According to r2SCAN+rVV10, VBr3 [R-3] has a ρ of 4.42 g/cm³, an energy above the convex hull of competing phases of -49 meV per atom and an E_coh of 3.51 eV per atom. When it is measured, the density is 4.2 g/cm³ (BiI3 type, 298 K, pycnometer) and the cohesive energy is 3.36 eV per atom (heats of formation).

According to r2SCAN+D4, SeOBr2 (seleninyl bromide) [P-1] has a ρ of 3.63 g/cm³ and an energy above the convex hull of competing phases of 30 meV per atom. Experiment gives SeOBr2 (phase not stated) a density of 3.38 g/cm³ (298 K).

According to DFT-r2SCAN, FeMnLaBaO6 [I-4] has a ρ of 6.70 g/cm³, an energy above the convex hull of competing phases of 36 meV per atom and an E_coh of 5.76 eV per atom.

At the DFT-r2SCAN level, In2ZnLi2S5 [P-1] shows a ρ of 4.28 g/cm³, an energy above the convex hull of competing phases of 109 meV per atom and an E_coh of 3.41 eV per atom.

According to r2SCAN+rVV10, HBO2 (metaboric acid) [Cmc21] has a ρ of 2.94 g/cm³, an energy above the convex hull of competing phases of 90 meV per atom and an E_coh of 5.53 eV per atom. Experiment gives HBO2 (I, cubic, P-43n) a density of 2.486 g/cm³.

According to DFT-PBE, Al4IrTb2Si2 [I4/mmm] has a ρ of 6.53 g/cm³, an energy above the convex hull of competing phases of -11 meV per atom and a total density of states (TDOS) at EF of 0.26 per eV per atom.

At the DFT-r2SCAN level, Pd7GdB2 [Fm-3m] shows a ρ of 10.29 g/cm³, an energy above the convex hull of competing phases of 160 meV per atom, an E_coh of 4.86 eV per atom and a total density of states (TDOS) at EF of 0.73 per eV per atom.

According to DFT-r2SCAN, U3Ru2Si4 [P-62m] has a ρ of 10.24 g/cm³, an energy above the convex hull of competing phases of 102 meV per atom, an E_coh of 5.83 eV per atom and a total density of states (TDOS) at EF of 1.09 per eV per atom.

At the r2SCAN+rVV10 level, Ag3FeCl6 [P-31m] shows a ρ of 4.65 g/cm³ and an E_coh of 3.04 eV per atom.

At the DFT-r2SCAN level, MgB2O4 (magnesium metaborate) [C2/c] shows a ρ of 3.33 g/cm³ and an E_coh of 6.36 eV per atom.

According to DFT-PBE, Cs3GdI6 [R-3c] has a ρ of 3.83 g/cm³, an energy above the convex hull of competing phases of -20 meV per atom and an E_coh of 2.93 eV per atom.

According to r2SCAN+U, Cr2O3 [Pccn] has a ρ of 5.22 g/cm³ and an energy above the convex hull of competing phases of 161 meV per atom. As measured, Cr2O3 (hexagonal, R-3c) has a density of 5.2 g/cm³ (listed as specific gravity).

According to DFT-r2SCAN, c-boron nitride has a ρ of 3.50 g/cm³ and an E_coh of 6.77 eV per atom. In experiments on it, the density is 3.48 g/cm³ (cubic, zincblende, theoretical density) and the cohesive energy is 309 kcal/mol (cubic, four-coordinate structure).

At the DFT-PBE level, CrSe2 (chromium diselenide) [I-42d] shows a ρ of 4.20 g/cm³, an energy above the convex hull of competing phases of 283 meV per atom, an E_coh of 3.32 eV per atom and a total density of states (TDOS) at EF of 0.49 per eV per atom.

According to DFT-r2SCAN, Ca2Os2Si2B [I4/mmm] has a ρ of 6.95 g/cm³, an energy above the convex hull of competing phases of 104 meV per atom, an E_coh of 5.57 eV per atom and a total density of states (TDOS) at EF of 0.39 per eV per atom.

According to DFT-r2SCAN, Al2CuMn [P4/mmm] has a ρ of 5.37 g/cm³, an energy above the convex hull of competing phases of -2 meV per atom, an E_coh of 3.86 eV per atom and a total density of states (TDOS) at EF of 0.30 per eV per atom.

At the DFT-r2SCAN level, NiZrS2 [C2/m] shows a ρ of 5.22 g/cm³, an energy above the convex hull of competing phases of 17 meV per atom and an E_coh of 5.42 eV per atom.

According to r2SCAN+rVV10, FeMn3Te4 [I-42m] has a ρ of 5.05 g/cm³, an energy above the convex hull of competing phases of 70 meV per atom and an E_coh of 3.54 eV per atom.

According to DFT-r2SCAN, PtRhB [Fdd2] has a ρ of 13.97 g/cm³, an energy above the convex hull of competing phases of -37 meV per atom, an E_coh of 6.11 eV per atom and a total density of states (TDOS) at EF of 0.46 per eV per atom.

According to optB86b-vdW, AgCaBr3 [R-3m] has a ρ of 4.26 g/cm³ and an energy above the convex hull of competing phases of 21 meV per atom.

According to DFT-PBE, Ga2Y [P6/mmm] has a ρ of 5.99 g/cm³, an energy above the convex hull of competing phases of -34 meV per atom, an E_coh of 3.81 eV per atom and a total density of states (TDOS) at EF of 0.41 per eV per atom.

At the r2SCAN+rVV10 level, GdRb3F6 [P-3m1] shows a ρ of 4.59 g/cm³ and an E_coh of 4.75 eV per atom.

According to DFT-r2SCAN, CrNa2As [Cmcm] has a ρ of 3.15 g/cm³ and an E_coh of 2.42 eV per atom.

According to DFT-r2SCAN, Li4OsO5 [P-1] has a ρ of 5.67 g/cm³, an energy above the convex hull of competing phases of -22 meV per atom and an E_coh of 4.70 eV per atom.